Simulation summary

| compound | system | functional | remark | result |
|---|---|---|---|---|
| Si(110) with a full top-site H termination (one H per top Si atom) after adsorbing 1.6 HCl per nm² | 1.25 nm² slab cell | r2SCAN+rVV10 | a rebuilt layer, which a real surface needn't reach | average Bader charge before modification on lifted surface Si bonded to 2 added Cl 0.67 e; ⟨q_Bader⟩ after modification, lifted surface Si bonded to 2 added Cl 2.00 e |
| amorphous InGaZnO4 of low density (4.75 g/cm³) | Ga atom (bonded to 4 O; 3.99 Å from the defect) at interstitial H (charge +1; as a hydroxyl; nearest metals Ga at 2.4 Å, Ga at 2.6 Å, Zn at 2.7 Å, Zn at 2.9 Å and In at 3.2 Å) | HSE06 on r2SCAN geometries | such values missed their lab check; a learned potential made the glass; the sign means little, as η is near 1 | ⁷¹Ga quadrupolar coupling constant C_Q 14.1 MHz |
| freestanding ZrO2 membrane with (110) faces and 8 cation layers, derived from the monoclinic P21/c polymorph | 2×1 surface cell, no adsorbates | r2SCAN+rVV10 | not checked against measurements | cation-plane spacing d(1–2), numbered from the outermost plane, mean of top and bottom 1.269 Å; cation-plane spacing d(2–3), numbered from the outermost plane, mean of top and bottom 2.278 Å; cation-plane spacing d(3–4), numbered from the outermost plane, mean of top and bottom 1.438 Å; cation-plane spacing d(4–5), numbered from the outermost plane, mean of top and bottom 2.187 Å |
| clean Si(001)-2×1, with its top layer of Ge | reaction Bi (adatom) + Ge (top layer) → Bi (top layer) + Ge (adatom) (incorporation of an adatom), 2.36 nm² cell | r2SCAN+rVV10 | its k-points omit Γ, so the gap may be too wide | highest occupied level of the slab (with Bi as an adatom, relative to vacuum) -4.96 eV; lowest unoccupied level of the slab (with Bi as an adatom, relative to vacuum) -4.35 eV; highest occupied level of the slab (with Bi in the top layer, and the Ge atom that it displaced as an adatom nearby, relative to vacuum) -5.17 eV; lowest unoccupied level of the slab (with Bi in the top layer, and the Ge atom that it displaced as an adatom nearby, relative to vacuum) -4.63 eV |
| Si-Si scission by HF(aq) (Si model cluster: Si(OH)3-SiH2OH) | explicit solvation by 3 further H2O, 1 mol dm⁻³ etchant, by an associative mechanism | PBE0-D3(BJ)/SMD//B3LYP-D4 | this method missed its lab check | Gibbs free energy barrier at 25 °C (largest rise from the reactants or any preceding minimum) 80.8 kJ/mol; log10 of the per-bond transition state theory rate in s⁻¹ at 25 °C in 1 M etchant -1.4 |
| TS1 for Si–O bond cleavage in Si(OH)3-OSi(OH)3 (SiO2 cluster model) by aqueous OH⁻ | 1 further explicit water, etchant at 1 mol/L, associative path; at this point: Si-O forms | ωB97M-V/SMD//B3LYP-D4 | - | Wiberg bond order between the central Si and the leaving O 0.68; IAO charge on the central Si atom 1.90 e; charge of the departing O atom in the intrinsic atomic orbital basis -1.03 e; Wiberg bond index of the forming Si–O bond 0.24 |
| SiGe (F-43m) at a substitutional Ga doping level of 3.7×10²⁰ cm⁻³ (Ge-site dopant fraction x = 1.56%) | long-range-ordered alloy, regularly spaced neutral dopants, constrained to the pristine r2SCAN cell, no SO coupling | TASK on r2SCAN geometries | not checked against measurements | Fermi level position below the VBM in a rigid-band model of the undoped host with the same number of holes 0.213 eV; DOS at the Fermi level in the rigid-band approximation (undoped host, same hole density) 2.7e+21 per eV per cm³ |
| p(2×1)-O/Mo(110) (0.5 ML, threefold hollow) | surface Mo atom (bonded to O and 10 Mo, and to N of the adsorbate; 1.0 Å below the adsorbate-free surface's top heavy atom) beside reacted N2O (split into N2 (on Mo) and O (on Mo)), adsorption density 0.89 nm⁻² | RPBE ΔSCF on r2SCAN+rVV10 geometries | other products may be lower | binding energy of the Mo 3d5/2 photoemission line (zero at the Fermi level, calibrated using one measured line) 228.02 eV; molybdenum 3d5/2 core-electron binding energy shift (ΔCEBE) from the same level in the substrate 0.12 eV |
| gas-phase formation of HfClI3 and HI from HfI4 and HCl by protonolysis | - | ωB97M-V//ωB97X-D3(BJ) | this method missed its lab check on activation energies | 298 K activation enthalpy for the singlet channel measured from the separated-reactant asymptote 27.3 kJ/mol |
| a-HfO2 with a surface OH coverage of 6.7 per nm² | reaction O-H* + HfCp2Cl2 → O-Hf(C5H5)2Cl* + HCl (HfCp2Cl2 = dichlorobis(cyclopentadienyl)hafnium) at a full inhibitor layer of butanethiol (bound by BuSH + OH* → C4H9S* + H2O; 3.3 per nm²), in-plane cell area 1.19 nm², pressure of the gas 10 Pa | transition-state theory on HSE06-D3(BJ)//r2SCAN+rVV10 | not checked against measurements; a surface atom is drawn up, over an unknown barrier; from a constrained structure, not a true saddle; one patch of a glass that a learned potential made; the products lie above the transition state; the top may be a constrained point on the way into the layer; with estimated vibrations | log10 of the net rate per site in s⁻¹ at 150 °C, ignoring competing reactions -11.8; log10 of the net rate per site in s⁻¹ at 250 °C, ignoring competing reactions -9.5; log10 of the net rate per site in s⁻¹ at 350 °C, ignoring competing reactions -8.2 |
| RuHCl₃(ads) → RuCl₃(ads) + H(ads) on the Ru(0001) surface | - | optB88-vdW//rev-vdW-DF2 | the same calculation in rev-vdW-DF2 missed its lab check | E_a from the adsorbed reactant 0.47 eV |
| gaseous SiMe(OSiH3)⁻ | doublet, anion of: methyl(siloxo)silicon | ωB97X-D3(BJ) | - | Si–C distance (center to ligand) 1.943 Å; Si–O distance (center to ligand) 1.773 Å; C-Si-O angle (at the central atom) 95 degrees |
| (0001) face of α-quartz (SiO2) carrying 9.7 geminal silanol groups per square nanometre | ordered monolayer of the silanetriol C12H12O3Si (O-H* + R-Si(OH)3 → O-Si(OH)2R* + H2O, R = biphenyl-4-yl), 3.25 molecules/nm², 2 per cell | BEEF-vdW on rev-vdW-DF2 geometries | not checked against measurements; the silanes aren't cross-linked | average reaction energy per adsorbate (uncoated surface and gas as reference, negative = favourable) -0.69 eV |
| the reaction SiHCl3* → SiHCl2* + Cl* on Si-terminated Mo5Si3(110) | - | rev-vdW-DF2 | this method missed its lab check | E_a from the adsorbed reactant 0.32 eV; saddle-point energy with respect to the gaseous reactant -0.06 eV |
| P substituting for W at the (112)[1-10] symmetric tilt grain boundary in C11b WSi2 | one solute atom per 0.82 nm² | RPBE | not checked against measurements; the solute relaxes over 1 Å off that site | segregation energy at the most stable site, relative to a substitutional site in bulk WSi2 (negative = favorable segregation) -2.16 eV |
| AlN | As_{i} center, ground-state configuration along the migration path | DFT-r2SCAN | a rival form or path lies close; not checked against measurements | minimum eigenvalue of the elastic dipole tensor P(q = -1), electron chemical potential at the VBM (positive for a defect that expands the host) 23.6 eV; intermediate principal value of the elastic dipole tensor (positive = expansive) for charge state -1, Fermi level at the VBM 33.6 eV; highest principal component of the elastic dipole tensor, P_max (charge state -1, Fermi level at the valence band maximum, positive for expansion of the host) 38.6 eV |